{"compound": "Ga1 In1 O4 Zn1", "space_group": "P2/m", "system": "Sn replacing Ga neighboring a Ga vacancy defect, ordered alloy", "method": "hybrid DFT (HSE06)", "total magnetization for charge state q = -2 [μB]": 0}
{"compound": "Ag1 Ir2 La4", "space_group": "R-3m", "method": "r2SCAN+rVV10", "La–Ir nearest-neighbor distance [Å]": 2.85, "La–Ag nearest-neighbor distance [Å]": 3.23}
{"compound": "C-type Y2O3", "system": "Zr replacing Y neighboring Zr replacing Y", "method": "hybrid DFT (HSE06)", "(2+/0) transition level above the valence band [eV]": 4.83, "(2+/0) transition level below the conduction band [eV]": 0.83, "(0/−) acceptor level above the valence band [eV]": 5.42, "(0/−) acceptor level below the conduction band [eV]": 0.24, "(−/2−) double acceptor level above the valence band [eV]": 5.57, "(−/2−) double acceptor level below the conduction band [eV]": 0.08}
{"compound": "beta-Ga2O3", "space_group": "C2/m", "system": "Be on Ga's site next to a vacancy of Ga", "method": "DFT (r2SCAN)", "remark": "Be_Ga–v_Ga can rearrange into a lower defect", "metastable (−/2−) double acceptor level above the valence band [eV]": 0.74}
{"compound": "Cd2 Te3 Zn1", "space_group": "Cc", "system": "Te antisite on the Cd site, under growth conditions most conducive to the defect, on the 4a site at (0.0, 0.25, 0.5)", "method": "r2SCAN+rVV10 with HSE06 band edges", "formation energy in the +2 charge state with the Fermi level at the valence band maximum [eV]": 1.04, "formation energy in the +1 charge state with the Fermi level at the valence band maximum [eV]": 1.17, "formation energy in the 0 charge state with the Fermi level at the valence band maximum [eV]": 1.67, "formation energy in the -1 charge state with the Fermi level at the valence band maximum [eV]": 3.06, "formation energy in the -2 charge state with the Fermi level at the valence band maximum [eV]": 4.48}
{"compound": "half-Heusler TaRuSb", "system": "(110) facet, terminated by TaRuSb over TaRuSb", "method": "DFT (r2SCAN)", "specific surface energy [J m-2]": 2.04}
{"compound": "KBaYSi2O7", "space_group": "P21/c", "system": "Al on Si's site, site 4e at 0.33 0.73 0.38, in the growth that favours it most", "method": "r2SCAN with HSE06 band edges", "formation energy in the +1 charge state with the Fermi level at the valence band maximum [eV]": 1.79, "formation energy in the 0 charge state with the Fermi level at the valence band maximum [eV]": 2.04, "formation energy in the -1 charge state with the Fermi level at the valence band maximum [eV]": 3.19}
{"compound": "Sn3 Y5", "space_group": "P6_3/mcm", "system": "dilute-limit Ta incorporation", "method": "DFT (r2SCAN)", "remark": "it replaces Y", "enthalpy of solution at saturation [eV]": 1.56, "ΔV [Å³ per solute atom]": -18.8, "magnetic moment m of the solute [μB]": 0.9}
{"compound": "K2Ni(H2P2O7)2·2H2O", "space_group": "P-1", "system": "(100) facet, terminated by H (out of HO) over O (out of HO) and K", "method": "r2SCAN+U", "μ_loc (topmost Ni atoms) [μB]": 1.74}
{"compound": "ScI3", "space_group": "R-3", "system": "interstitial I", "method": "hybrid DFT (HSE06)", "remark": "further charges may be stable", "(+/−) transition level above the valence band [eV]": 1.46, "(+/−) transition level below the conduction band [eV]": 1.58}
{"compound": "barite-type PbSO4", "system": "(001) facet, terminated by 2 O over S, from the bulk band edges", "method": "hybrid DFT (HSE06)", "conduction band minimum below the vacuum level [eV]": 2.53}
{"compound": "Bi1 La1 O4", "space_group": "C2/c", "system": "self-trapped hole (STH)", "method": "DFT (r2SCAN)", "trapping energy [eV]": 0.57, "trap level above the valence band edge [eV]": 1.51, "energy cost of the lattice distortion [eV]": 0.94}
{"compound": "Fe2 O7 Y2", "space_group": "Fd-3m", "method": "DFT (r2SCAN)", "Fe local moment [μB]": 3.36}
{"compound": "ordered Mg0.75Cd0.25Te", "space_group": "P-43m", "system": "(100) facet, terminated by Cd (out of MgCd) over 2 Te, from the bulk band edges", "method": "r2SCAN+rVV10", "conduction band minimum below the vacuum level [eV]": 3.44}
{"compound": "In1 Mg2 N4 Sb1", "space_group": "Pmn2_1", "system": "self-trapped hole (STH)", "method": "DFT (r2SCAN)", "remark": "no self-trapped carrier was found", "trapping energy [eV]": 0.00}
{"compound": "MgZn3Se4", "space_group": "P-43m", "method": "DFT (r2SCAN)", "enthalpy of formation [eV per atom]": -0.99}
{"compound": "LaTi0.75Co0.25O3", "space_group": "Pnma", "system": "random alloy", "method": "hybrid DFT (HSE06)", "theoretical energy gap [eV]": 1.44}
{"compound": "diamond cubic Si", "space_group": "Fd-3m", "system": "As on a lattice site neighboring O in an interstitial position", "method": "hybrid DFT (HSE06)", "remark": "shallow levels aren't counted", "only stable defect charge [e]": 1}
{"compound": "(GdxY1−x)2BiO2 (x = 0.25)", "space_group": "I4/mmm", "system": "disordered solid solution", "method": "DFT (r2SCAN)", "V/N [A^3/atom]": 20.4}
{"compound": "As2 O8 Pd3", "space_group": "P-1", "system": "(001) facet, terminated by O over PdO, from the bulk band edges", "method": "hybrid DFT (HSE06)", "conduction band minimum below the vacuum level [eV]": 4.12}
{"compound": "Mg2PtZn3", "space_group": "R-3m", "system": "(01-12) surface, ending in 2 Zn over Mg", "method": "DFT (r2SCAN)", "work function Φ [eV]": 4.20}
{"compound": "O8 Sn1 Sr1 V2", "space_group": "C2/c", "system": "Sn antisite on the vanadium site", "method": "r2SCAN with HSE06 band edges", "number of unpaired spins in charge state +2": 1, "number of unpaired spins in charge state +1": 0.00, "number of unpaired spins in charge state 0": 1, "number of unpaired spins in charge state -1": 0.00}
{"compound": "Ga1 Zn5 Zr6", "space_group": "Immm", "system": "(011) facet, terminated by a half layer of Zn over Zr, Zn, Zr, Zn, Zr and Ga", "method": "DFT (r2SCAN)", "perpendicular relaxation of the outermost zinc atoms away from the slab's central plane [Å]": -0.06}
{"compound": "orthorhombic perovskite SrZrO3", "space_group": "Pnma", "system": "La replacing Sr", "method": "hybrid DFT (HSE06)", "remark": "further charges may be stable", "(+/0) donor level above the valence band [eV]": 5.31, "(+/0) donor level below the conduction band [eV]": 0.00}